## tetragonal Al8Be4Mg4LaSrBaCsN16 [#82]
r2SCAN results
net spin moment: 0.00 μB per atom

## tetragonal Co2MnTaSb2 [#122]
r2SCAN results
computed E_gap: 0.00 eV

## tetragonal W2TiB4 [#131]
r2SCAN results
crystal density: 11.42 g cm⁻³
ΔE vs. competing phases: 15 meV per atom
crystal binding energy relative to isolated atoms: 7.15 eV atom⁻¹
total density of states (TDOS) at E_F: 0.28 per eV per atom

## orthorhombic Zr3O3N2 [#63]
r²SCANh results
computed smallest direct gap: 4.15 eV
computed band gap including spin-orbit coupling: 4.01 eV
crystal density: 5.09 g cm⁻³
ΔE vs. competing phases: 7 meV per atom